First-principles data

Crystal	Symmetry	System	Functional	Remark	Surface energy σ [J/m^2]
BaMg2Bi2	#139	(104) surface	r2SCAN+rVV10	may be polar	0.57
MgZrRh2	#123	(103) surface	DFT-r2SCAN	-	1.82
La3Cu3Sb4	I-43d	(411) surface	DFT-r2SCAN	may be polar	1.07
β-yttrium disilicate	#12	(111) surface	DFT-r2SCAN	-	1.34
BaScN3	#67	(111) surface	r2SCAN+rVV10	-	0.82
Cu6Mg3As4S12	#146	(13-44) surface	DFT-r2SCAN	may be polar	0.44
V9Ru3Au4	P4mm	(001) surface	DFT-r2SCAN	-	1.16
Li3Sr4CuAs4	#194	(10-11) surface	r2SCAN+rVV10	-	0.90
RaIrGa4	#51	(102) surface	DFT-PBEsol	-	0.84
LiMg2InTe4	#31	(010) surface	r2SCAN+rVV10	-	0.42
TlLa15O24	#148	(40-41) surface	DFT-r2SCAN	-	0.70
Ca3(AsO4)2 (calcium arsenate)	#15	(001) surface	DFT-r2SCAN	-	0.75
cubic perovskite SrNbO3	#221	(210) surface	DFT-r2SCAN	-	1.41
TaAu2	#139	(103) surface	DFT-r2SCAN	perhaps lowered by a distortion	1.24
Ba2Pt3Ag6Cd8	#166	(01-12) surface	DFT-r2SCAN	-	0.79
Na4Li3Ba8AgTe8F8	#111	(102) surface	r2SCAN+rVV10	-	0.62
Co2SiP	C2/m	(010) surface, no spin	DFT-r2SCAN	-	1.76
Ag2MgSn3Se2S6	#166	(01-12) surface	DFT-r2SCAN	-	0.43
ScHf5Pd16Si7	I4mm	(301) surface	DFT-r2SCAN	-	1.80
Hf2BP	#194	(10-10) surface	DFT-r2SCAN	-	1.89
LuHf2Os6	#166	(11-20) surface	DFT-r2SCAN	-	2.67
Ni(NO3)2 (nickel nitrate)	#14	(110) surface	r2SCAN+U	-	0.33
Sr2YNbO6 (strontium yttrium niobate)	#14	(11-2) surface	DFT-r2SCAN	-	1.20
La2N3	#63	(100) surface	DFT-r2SCAN	-	0.53
Al3BN4	Cm	(10-1) surface	DFT-r2SCAN	-	2.03
AgCr2Se4	R-3m	(0001) surface	DFT-r2SCAN	-	0.35
FeTi2N3	P21/m	(110) surface	DFT-r2SCAN	-	1.31
Zn5In4As4Te5	#44	(100) surface	r2SCAN+rVV10	-	0.57
Zn3BN3	P63/mmc	(21-30) surface	DFT-r2SCAN	-	1.06
β′-MoO3	P21/c	(010) surface	DFT-r2SCAN	-	0.29
B6AsP5	#5	(110) surface	DFT-r2SCAN	may be polar	2.00
Fe2Ga	#139	(211) surface	DFT-r2SCAN	-	1.94